DFT results

DFT (PBEsol) gives the band of the Si-O stretch of OH bonded to Si (mixed with the motion of the slab's own bonds; bend of OH bonded to Si; 2 modes per cell) at the reacting site before the step O-SiMe3* + MgCp2 → O-Mg(C5H5)* + Si(C5H5)Me3 (earlier: SiMe3(NMe2) binds at O-H and loses NMe2 as HNMe2) on hydroxylated α-cristobalite SiO2(101) (single silanols, 4.9 OH/nm²) (1.6 nm² surface cell) (remark: not checked against measurements; rough, from few k-points) an infrared intensity (per cell, summed over both in-plane directions) of 170 km/mol.